corundum (aluminum oxide), fluorine-fluorine pair (F(O)–F(O)), charge +1, spin 1/2, about C2 symmetry, nucleus: O with 4 Al at 1.80 to 1.99 Å, 1.8 Å from the atom with the most spin, mean of 2 alike, the higher in isotropic coupling's size of 2 such | PBEsol on HSE06 geometries (remark: this charge is never the stable one) | isotropic ¹⁷O hyperfine coupling a: -16.6 MHz | axial ¹⁷O hyperfine coupling b (A∥ = a + 2b): -1.10 MHz | quadrupole coupling eQVzz/h of ¹⁷O: 2.48 MHz | net spin on the atom (in its Voronoi cell): 0.007 electrons
RuCl(CO)3(a) → RuCl(CO)2(a) + CO(a), RuAl(110), Al/Ru termination | rev-vdW-DF2 | Ru-O distance in the transition state (breaking bond): 2.91 Å | magnitude of the transition state's imaginary frequency (rigid slab): 58 cm-1 | net Bader charge on the adsorbate in the transition state: -2.35 e | zero-point correction to the forward barrier: 0.00 eV
wurtzite GaN (P63mc), F on N's site next to Ge on Ga's site, net spin 1 μB at charge +2 and 0 μB at charge +1 | HSE06 + one-dimensional multiphonon theory (remark: one charge is never the lowest (negative U); the pair isn't bound at some charges; from an extrapolated curve; such values missed their lab check badly, and real capture can be far faster) | direct multiphonon capture cross-section at 300 K (electron capture at charge +2): 1.4e-14 cm² | direct multiphonon capture cross-section at 150 K (electron capture at charge +2): 8.4e-15 cm² | direct multiphonon capture cross-section at 450 K (electron capture at charge +2): 2.4e-14 cm² | direct multiphonon capture coefficient at 300 K (electron capture at charge +2): 3.6e-07 cm³/s | activation energy of the capture cross-section near 300 K (electron capture at charge +2): 0.03 eV
ZrSi2 (zirconium disilicide) (#63), dissolved Nb, rich limits from the elemental reference phases or the onset of spontaneous vacancy formation, neglecting secondary compound phases | RPBE on r2SCAN geometries (remark: the same calculation in r2SCAN missed its lab check) | equilibrium activation energy of diffusion by Zr vacancies, from its most stable site (Zr-rich): 8.02 eV | equilibrium activation energy of diffusion by Zr vacancies, from its most stable site (Si-rich): 6.19 eV
CH2C(CH2)NCHCHN* dissociation to CH2C(CH2)N* + CHCHN* on NiAl(100)-Al | rev-vdW-DF2 (remark: not checked against measurements) | reaction energy (each species adsorbed separately): -1.55 eV
V_In with 2 added H near the a-HfO2/a-In2O3 interface, in the amorphous In2O3, 3.0 Å away from interface 1 | r²SCAN (remark: one site in one model; this method missed its lab check) | O-H bond length (charge state +1): 1.023 Å | harmonic O-H stretch wavenumber (charge state +1): 2547 cm-1 | anharmonic O-H stretch wavenumber (charge state +1): 1925 cm-1 | harmonic O-D stretch wavenumber (charge state +1): 1854 cm-1 | anharmonic O-D stretch wavenumber (charge state +1): 1522 cm-1
(101)-oriented α-cristobalite SiO2 with a single-silanol surface concentration of 4.9 × 10¹⁴ cm⁻², Cl atom (in Cl2H2O2W; bonded to W; accepting an H bond from O) of the adsorbed product of the step O-WCl3(OH)* + H2O → O-WCl2(OH)2* + HCl (earlier: WCl5 binds at O-H and loses Cl as HCl, then H2O replaces the grafted group's Cl with OH, releasing HCl), surface coverage 0.61 nm⁻² | r2SCAN+rVV10 (remark: the product may have lower forms) | bond length Cl-W: 2.45 Å | hydrogen-bond length from H to its acceptor (accepted from O): 2.14 Å | height above the adsorbate-free surface's top heavy atom: 1.4 Å
adsorbate-free monoclinic ZrO2(001), etch step CH3F(g) → CH3 (on 1 O) + F (on 2 Zr) (CH3F breaking its C-F bond), 1.07 nm² slab model | HSE06-D3(BJ)//r2SCAN+rVV10 (remark: the surface is metastable, as it has a lower form) | computed gap of the thin slab with its surface states (before the step): 5.05 eV | highest occupied level of the slab (before the step, relative to vacuum): -8.05 eV | lowest unoccupied level of the slab (before the step, relative to vacuum): -3.00 eV | computed gap of the thin slab with its surface states (at the transition state): 3.26 eV | computed gap of the thin slab with its surface states (with the products adsorbed): 5.05 eV
amorphous indium gallium zinc oxide with an atomic ratio of In:Ga:Zn = 1:3:6, Zn atom (bonded to 4 O; 3.29 Å from the defect) at interstitial H (charge -1; as H on metal; nearest metals Zn at 1.6 Å, Zn at 1.8 Å, Ga at 2.5 Å, Zn at 3.1 Å and Zn at 3.3 Å) | LAK on r2SCAN geometries (remark: such values missed their lab check; a learned potential made the glass; usually not the lowest form at this charge) | quadrupole coupling C_Q of ⁶⁷Zn: -15.7 MHz
AlAs (F-43m) with Ge on 3.12% of the As sites (6.8×10²⁰ cm⁻³), periodic array of neutral dopants, at the undoped r2SCAN lattice, no spin-orbit coupling | HSE06 on r2SCAN geometries (remark: not checked against measurements) | shift of the valence band edge on doping (aligned at the host's cores): 0.199 eV | spectral weight kept by the valence band edge: 75 % | share of the valence band edge on Ge: 14 % | shift of the conduction band edge on doping (aligned at the host's cores): 0.036 eV | spectral weight kept by the conduction band edge: 99 % | share of the conduction band edge on Ge: 1.1 %
distorted-rutile niobium dioxide (#88), carbon on the oxygen site, site 16f (3 × Nb, mean bond length 2.04 Å) | HSE (remark: a lower state may be missing; a charge may not be stable) | zero phonon line (hole capture at charge -1): 0.99 eV | relaxation energy (hole capture at charge -1): 0.60 eV | mean phonon energy (hole capture at charge -1): 63 meV | lower bound on the Huang Rhys factor (hole capture at charge -1): 9.6 | classical barrier to nonradiative capture (hole capture at charge -1): 0.06 eV
amorphous Ga2O3, Ga atom (bonded to 4 O; 3.29 Å from the defect) (the lower in shift of 2 such) at interstitial H (charge -1; as H on metal; nearest metals Ga at 1.6 Å, Ga at 1.8 Å, Ga at 3.3 Å, Ga at 3.3 Å and Ga at 3.4 Å) | r²SCAN (remark: not checked against measurements; a learned potential made the glass; usually not the lowest form at this charge; without the cell's charged background, about 0.2 eV higher per unit of positive charge; with the core hole its sign may differ) | initial-state Ga 1s binding-energy shift (relative to its element's mean in the defect-free film): -0.27 eV | initial-state Ga 1s binding-energy shift (relative to the same atom without the defect): -0.20 eV
AlN(10-10) with all Al on-top sites singly occupied by NH2 and all N on-top sites by H, band of the rock of NH2 bonded to Al (6 modes per cell) at the reacting site before the step N-H* + HfCl4 → N-HfCl3* + HCl, A_cell = 0.9 nm² | rev-vdW-DF2 | harmonic wavenumber (intensity-weighted mean): 728 cm-1
SiO2 on the polar faces of GaN, N atom (bonded to 4 Ga at 1.93 to 1.95 Å; 3.1 Å from the defect's centre; 1.4 Å into the GaN from the interface at the Ga face (0001) of GaN) at an N vacancy (charge +1; 3.9 Å into the GaN from the interface at the Ga face (0001) of GaN) in a stack | r2SCAN ΔSCF on HSE06 geometries (remark: atoms' shifts narrowly missed their lab check; one small model of the interface) | core-level N 1s binding-energy shift (relative to the mean line inside the GaN without the defect): 0.26 eV
reaction AlH3(N(CH3)3)* → AlH2(N(CH3)3)* + H* on Mo(110) precovered with 2.9 (CH3)3CN per nm², lateral cell area: 1.75 nm² | r2SCAN+rVV10//rev-vdW-DF2 (remark: the same calculation in rev-vdW-DF2 missed its lab check on clean surfaces' barriers) | energy of the transition state relative to the gas-phase reactant: -2.88 eV
In-Ga-O in the amorphous phase (In:Ga at. ratio 1:2), In atom (bonded to 5 O and 1 H; to 6 O without the defect; 1.99 Å from the defect) at an O vacancy holding one H (charge -1; as H on metal; the missing O was bonded to 3 In and 1 Ga; nearest metals Ga at 1.8 Å, In at 2.2 Å, In at 2.4 Å, In at 2.7 Å and Ga at 2.8 Å) | r²SCAN (remark: not checked against measurements; a learned potential made the glass; metals trap two of the electrons, and in HSE06 such forms are almost never as stable as charge +1; includes a lasting rearrangement of the glass; without the cell's charged background, about 0.2 eV higher per unit of positive charge; with the core hole its sign may differ) | initial-state In 1s binding-energy shift (relative to its element's mean in the defect-free film): 0.37 eV | initial-state In 1s binding-energy shift (relative to the same atom without the defect): 0.36 eV
amorphous Ga-Zn oxide (Ga:Zn = 2:1), Zn atom (bonded to 5 O; 2.66 Å from the defect) at interstitial H (charge -1; as a hydroxyl; nearest metals Ga at 2.4 Å, Zn at 2.7 Å, Ga at 2.7 Å, Ga at 3.0 Å and Zn at 3.1 Å) | HSE06 on r2SCAN geometries (remark: such values missed their lab check; a learned potential made the glass; metals trap two of the electrons) | quadrupole coupling C_Q of ⁶⁷Zn: -24.2 MHz
amorphous Ga-Zn oxide (Ga:Zn = 1:5), O atom (bonded to 1 Ga and 2 Zn; to 1 Ga and 3 Zn without the defect; 2.64 Å from the defect) at an O vacancy holding one H (charge -1; as H on metal; the missing O was bonded to 4 Zn; nearest metals Zn at 1.6 Å, Zn at 1.8 Å, Zn at 2.1 Å, Zn at 2.3 Å and Zn at 3.1 Å) | r²SCAN (remark: such values missed their lab check; a learned potential made the glass; it may ionize in a larger cell; metals trap two of the electrons, and in HSE06 such forms are almost never as stable as charge +1) | quadrupole coupling C_Q of ¹⁷O: 4.66 MHz | field-gradient asymmetry η: 0.33
beta-Si3N4 (P63/m), P on Si's site next to Ti on Si's site, charge +1, atom: N with 1 P at 1.62 Å, 1 Si at 1.75 Å and 1 Ti at 1.94 Å, 1.6 Å from the defect | r2SCAN ΔSCF (remark: such values missed their lab check) | core-level N 1s binding-energy shift (relative to the same site in the perfect crystal): 0.67 eV | core-level N 1s binding-energy shift (relative to the mean over N's sites in the perfect crystal): 0.77 eV | initial-state part of the N 1s shift (relative to the same site in the perfect crystal): 0.94 eV | final-state (screening) part of the N 1s shift (relative to the same site in the perfect crystal): -0.27 eV
bare MgO(100) surface, O atom (bonded to C and Si, and to Mg of the surface; one of 4 alike) of intact adsorbed Si(OEt)4, surface coverage 0.71 nm⁻² | HSE06 ΔSCF on r2SCAN+rVV10 geometries (remark: not checked against measurements) | core-level O 1s binding-energy shift (relative to O bonded to C and Si in gaseous Si(OEt)4): -1.18 eV
gaseous CHClI2, name: chlorodiiodomethane | binary-encounter-Bethe (BEB) theory on G0W0 levels//ωB97X-D3(BJ) (remark: not checked against measurements) | total electron-impact ionization cross section at 70 eV: 16.5 Å² | total electron-impact ionization cross section at 100 eV: 15.2 Å² | total electron-impact ionization cross section at 200 eV: 11.3 Å² | total electron-impact ionization cross section at 500 eV: 6.24 Å² | total electron-impact ionization cross section at 1000 eV: 3.70 Å²
single tungsten atom substituted into the ruthenium lattice 0.3 Å beneath the (10-11) face | BEEF-vdW on rescaled rev-vdW-DF2 geometries (remark: the same calculation in rev-vdW-DF2 missed its lab check on pure metals) | substitution energy (W taken from solid W, Ru returned to solid Ru): 0.12 eV | segregation energy (from the like site 4.4 Å deep, negative if this site is favored): 0.38 eV
Hf(N(CH3)2)2(NH2)Cp adsorbed on Hf/N-terminated HfN(100) | r2SCAN+rVV10//rev-vdW-DF2 (remark: the same calculation in rev-vdW-DF2 missed its lab check) | formation energy (against Hf(s), CH4(g), NH3(g) and H2(g)): 4.10 eV
ZrN (zirconium mononitride) (#225), cleavage on the (110) plane, cleaved between atomic layers 1.62 Å apart, each surface terminated by both Zr and N | r2SCAN+rVV10 on r2SCAN geometries (remark: not checked against measurements; r2SCAN probably overstates the clean faces' magnetism) | relaxed work of separation (both faces together, in the 1×1 cell): 6.04 J/m² | rigid work of separation (both faces together, unrelaxed): 6.57 J/m² | peak traction (in rigid separation, estimated at r2SCAN's peak opening): 42.1 GPa